Calculated properties

Formula & Space group & Functional & Result \\
\hline
LaAu5In & I-4m2 & r2SCAN meta-GGA & unscreened Drude plasma frequency ħω_p 4.62 eV; lowest bare plasma energy over all polarisations 4.47 eV; energy of the lowest plasmon mode 10.89 eV; plasmonic quality factor −ε1/ε2 at 633 nm 0.22; solar absorptivity of the opaque material 38 %; daylight transmission at 10 nm thickness 24 % \\
Y3Pt2CuIn3 & P-62m & r2SCAN meta-GGA & CIE 1976 lightness 78; color coordinate a* -1; CIE b* 4; C* (CIELAB color) 4 \\
orthorhombic MgTi3N4 & Cmmm & r2SCAN meta-GGA & ρλ product along the least favorable axis 11.4 ×10⁻¹⁶ Ω m² \\
orthorhombic RbGdMnS3 & Cmcm & r²SCAN+rVV10 shifted to the HSE06 gap & photon energy at which the direct absorption coefficient reaches 1 μm⁻¹ 3.31 eV; calculated absorption onset relative to the band gap 0.25 eV; photon energy at which the direct absorption coefficient reaches 10 μm⁻¹ 3.75 eV; direct contribution to the absorption coefficient at 589 nm 0.00 per μm; theoretical maximum power conversion efficiency of a 0.5 μm thick solar cell from direct absorption 2.2 % \\
monoclinic PaRuZn2 & P21/m & r2SCAN meta-GGA & intensity reflection coefficient at 450 nm 51 %; intensity reflection coefficient at 550 nm 53 %; intensity reflection coefficient at 633 nm 57 %; intensity reflection coefficient at 650 nm 58 % \\
SrAu10Ge2 & Fmmm & r2SCAN meta-GGA & interband contribution to ε2 at 3 eV 9.0; interband contribution to ε2 at 5 eV 5.4 \\
monoclinic Eu3Ga2P4 & C2/c & r2SCAN meta-GGA & 5d-projected electron count per Eu site in the occupied bands 1.4; 4f-projected electron count per Eu site in the occupied bands 6.9; normalized first moment of the occupied Eu 4f projected density of states about EF -0.41 eV; 4s-projected electron count per Ga site in the occupied bands 1.0; normalized first moment of the occupied Ga 4s projected density of states about EF -8.32 eV; 4p-projected electron count per Ga site in the occupied bands 1.8 \\
tetragonal K4Nb8SiO18(PO4)4 & P-4m2 & r2SCAN meta-GGA & 3p-projected electron count per P site in the occupied bands 1.0; phosphorus 3p band centre (filled states only, valence band top at zero) -5.74 eV; 2p-projected electron count per O site in the occupied bands 4.9; oxygen 2p band centre (filled states only, valence band top at zero) -2.86 eV \\
rhombohedral ZrAg2Zn9 & R-3m & r2SCAN meta-GGA & intensity reflection coefficient at 450 nm 58 %; intensity reflection coefficient at 550 nm 54 %; intensity reflection coefficient at 633 nm 58 %; intensity reflection coefficient at 650 nm 58 % \\
orthorhombic Sc5NiTe2 & Pbam & r2SCAN meta-GGA & formation energy from the elements -0.75 eV per atom \\
Sr2MnNbO6 & I4/m & r²SCAN+U & formation energy from the elements -3.01 eV per atom \\
Na3CeNp2Se6 & C2/m & HSE06 hybrid DFT & calculated band gap 1.54 eV \\
HfPdSi & P-62m & r2SCAN meta-GGA & Pd quadrupolar coupling constant CQ (absolute value) 43.8 MHz; highest nuclear quadrupole resonance frequency of palladium 11.6 MHz \\
monoclinic LiEuLuSe3 & C2/m & r2SCAN meta-GGA & electronic DOS at the Fermi energy 0.16 per eV per atom \\
triclinic MgCo5(P2O7)4 & P-1 & r²SCAN+U & 3d-projected electron count per Co site in the occupied bands 6.9; cobalt 3d band centre (filled states only, valence band top at zero) -4.77 eV; 3p-projected electron count per P site in the occupied bands 1.1; phosphorus 3p band centre (filled states only, valence band top at zero) -6.21 eV; 2p-projected electron count per O site in the occupied bands 5.1; oxygen 2p band centre (filled states only, valence band top at zero) -3.83 eV \\
TiRhGe & P-62m & r2SCAN meta-GGA & electronic DOS at the Fermi energy 0.83 per eV per atom \\